Calculated properties

Compound & Symmetry & Theory & Computed least direct gap [eV] & Computed band gap with spin-orbit coupling [eV] \\
\hline
tetragonal ordered Mg$_{0.5}$Hg$_{0.5}$Te & I$\bar{4}$2d & HSE06 & 1.63 & 1.35 \\